Simulation summary

chalcopyrite As2BeSi; HSE; minimum vertical separation between the two lowest conduction bands near the CBM (HSE06, up to 5 eV): 0.00 eV
As2CuGa3Se2 in P-4m2; HSE; minimum vertical separation between the two lowest conduction bands near the CBM (HSE06, up to 5 eV): 0.96 eV
CuGaGeS4 in I-4; HSE; minimum vertical separation between the two lowest conduction bands near the CBM (HSE06, up to 5 eV): 0.90 eV
Ag2SiTe2Se in Cmc21; HSE; minimum vertical separation between the two lowest conduction bands near the CBM (HSE06, up to 5 eV): 0.63 eV
ThZnAsN in R-3m; HSE; minimum vertical separation between the two lowest conduction bands near the CBM (HSE06, up to 5 eV): 0.38 eV
Cl3SrTl in Cmcm; HSE; minimum vertical separation between the two lowest conduction bands near the CBM (HSE06, up to 5 eV): 0.58 eV
MgSe3Zn2 in Cmc2_1; HSE; minimum vertical separation between the two lowest conduction bands near the CBM (HSE06, up to 5 eV): 0.98 eV
As4Ca3Ge2 in P2_1/c; HSE; minimum vertical separation between the two lowest conduction bands near the CBM (HSE06, up to 5 eV): 0.00 eV
BeSb2Sn in I-42d; HSE; minimum vertical separation between the two lowest conduction bands near the CBM (HSE06, up to 5 eV): 0.00 eV
beta-gallium(III) selenide in Cc; HSE; minimum vertical separation between the two lowest conduction bands near the CBM (HSE06, up to 5 eV): 0.48 eV
TlSe-type TlInS2 in I4/mcm; HSE; minimum vertical separation between the two lowest conduction bands near the CBM (HSE06, up to 5 eV): 1.82 eV
AgIn2PSe2 in I-4m2; HSE; minimum vertical separation between the two lowest conduction bands near the CBM (HSE06, up to 5 eV): 1.69 eV